DFT results

monoclinic Y₄AsP₂Se (space group No. 10), Se-site S (S_Se), substitution level 1/4
functional: r2SCAN+SOC
remark: doubtful: it includes the strain energy of another functional's geometry
ΔE_sub: -0.38 eV

TaNb2MoCo12 (space group I4mm), neutral Mo-on-Co antisite (site 3 of 4), 32-atom cell, from the pure elements
functional: r2SCAN
energy of formation: 1.06 eV

ferroelectric lithium tantalate (space group No. 161), Ta-site Zn (Zn_Ta), substitution level 1/8
functional: r2SCAN
remark: doubtful
unit cell dimension c: 13.89 angstrom

orthorhombic AlGa₂PAs₂ (space group No. 44)
functional: PET-OMat-S (machine-learned potential)
bulk modulus B: 67 GPa